First-principles data

[GAM] MgIn2Se4 (magnesium indium selenide) in I-42m: lowest optical phonon frequency at Γ (imaginary shown as negative) = 64.32 1/cm
[evGW0@r²SCAN] YAgS2 in P-421m: theoretical bandgap = 2.4 eV
[PBEsol+DMFT] NbCdCl4 in C2/m: maximum long-time d-shell magnetic moment in the paramagnetic phase = 0.324 Bohr magnetons, maximum instantaneous local moment of a d shell = 1.657 Bohr magnetons, mass enhancement m*/m = 1.269
[DFT (PBEsol)] CsYCdCl6 in P312: ε(0) = 7
[MACE-MPA-0 (machine-learned potential)] Cu3ZnAl2 in P4/mmm: lowest optical phonon frequency at Γ (imaginary shown as negative) = 99.44 1/cm
[MACE-MPA-0 (machine-learned potential)] CaAuZn2Ge in I4mm: B_0 = 67 GPa
[DFT (PBEsol)] YSi (yttrium monosilicide) in P21/m (remark: doubtful: it relaxed to a cell whose proportions differ from the given one's by over 8%): density of states within about 0.4 eV of the Fermi energy = 0.548 states/eV per atom, highest Gamma-point phonon wavenumber of the calculated cell = 350.8 1/cm
[r2SCAN meta-GGA] ZrTi3B4 in Pmm2: resistivity ρ at 300 K = 30 micro-ohm cm
[PBEsol+D3] Cu2AlBSe4 in I-4: theoretical E_g (direct) = 1.317 eV
[r²SCAN+D3(BJ)] Mg2GaPN4 in Pmn21, (001) plane strained biaxially by +1.6%, remaining dimensions unchanged: ε(0) = 9
[DFT-LDA] CsPbIrH6 in P3m1: electron effective mass = 1.03 mₑ
[HISS] NiInCu2 in I-4m2: density of states within about 0.2 eV of the Fermi energy = 0.285 states/eV per atom, average Fermi velocity = 11.66 10⁵ m/s
[DFT (PBEsol)] InAl3N2As2 in P3m1, (11-20) biaxial strain, ε = +1%: average volume per atom = 18 Å³/atom
[r2SCAN meta-GGA] Hf2NiSi2 in Immm (remark: without LO-TO splitting): highest phonon wavenumber at q = 0 (without LO–TO splitting) = 399 1/cm
[PBEsol+SOC] SnSiGe2 in Pm, uniaxial [010] strain of +1%: theoretical bandgap = 0.0 eV
[PET-OMat-S (machine-learned potential)] CoPt5Fe2 in I4/mmm: G_Hill = 97.43 GPa, Hill-averaged Young's modulus = 247.7 GPa, C11 = 347.2 GPa, C12 = 62.58 GPa, C13 = 132.6 GPa, C33 = 272.8 GPa
[PET-OMAD-S (machine-learned potential)] TaWGe2Si2 in Cmmm: lowest optical phonon frequency at Γ (imaginary shown as negative) = 133.0 1/cm
[HSE06 hybrid DFT] LiKSO4 in I-4 (remark: doubtful): harmonic average of the effective mass of holes over crystal directions = 6.510 mₑ
[r2SCAN meta-GGA] V2AuC in R-3m: resistivity ρ at 300 K = 19 micro-ohm cm
[HSE06 hybrid DFT] RbNa2BN2 in I4/mmm, in the KNa2BN2 lattice: theoretical bandgap = 3.5 eV
[r²SCAN+D3(BJ)] SnPt2S6 in C2/m: harmonic average of the effective mass of holes over crystal directions = 1.205 mₑ
[r2SCAN meta-GGA] MgCdTe2 in P-4m2, (001) plane strained biaxially by +2.4%, remaining dimensions unchanged: theoretical E_g (direct) = 1.803 eV
[HSE06 hybrid DFT] IrRhAl2 in Fm-3m: ΔH_f = -1.3 eV per atom
[HSE06 hybrid DFT] WPd2 in Immm, (001) biaxial strain, ε = +3%: lowest optical phonon frequency at Γ (imaginary shown as negative) = 99.11 1/cm
[HSE06 hybrid DFT] WPtCd in P4/nmm: lowest optical phonon frequency at Γ (imaginary shown as negative) = 22.49 1/cm
[GW (G₀W₀@r²SCAN)] CdB2GeO6 in R-3: theoretical E_g (direct) = 6.398 eV
[r2SCAN meta-GGA] HgBe3STe3 in Amm2: mass density = 5.711 g/cm^3, ⟨d_NN⟩ = 2.332 Å, lattice parameter a = 4.035 Å, unit-cell edge length b = 8.052 Å, unit-cell parameter c = 11.50 Å, ⟨d⟩ from the Be site to its 4 NNs = 2.417 Å
[AM05] PtSbTe in Pmn21: density of states within about 0.2 eV of the Fermi energy = 0.518 states/eV per atom
[PET-OMAD-S (machine-learned potential)] MgZn2SeTe2 in P3m1: ΔH_f = -0.6 eV per atom
[r2SCAN meta-GGA] Ru5Ge in P2/m, uniaxial [010] strain of -1%: lowest optical phonon frequency at Γ (imaginary shown as negative) = 55.57 1/cm
[revPBE0] Cu2ZnSnS4 in I-4, -2.4% biaxial strain in the (001) plane: theoretical E_g (direct) = 2.039 eV
[r2SCAN meta-GGA] Sb2OSe2 in Cmc21: mass density = 5.793 g/cm^3, ⟨d_NN⟩ = 2.378 Å, lattice parameter a = 3.924 Å, unit-cell edge length b = 15.44 Å, unit-cell parameter c = 7.900 Å, mean nearest-neighbor distance d_NN(Sb) = 2.156 Å